DFT results

We ran r2SCAN molecular dynamics on the recoil ejection of H from the surface of initially bare Si(100), with buckled dimers (p(2×2)), then modified (added HBr: 6.8 per nm²) (kick along the outward normal to the H atom, which has 1 H-Si bond to the surface and lies 1.61 Å below the highest atom, 1.18 nm² cell at 0 K, one trajectory after a recoil of 4.032 eV) and found that its ΔE_pot at 31.17 fs is 3.69 eV.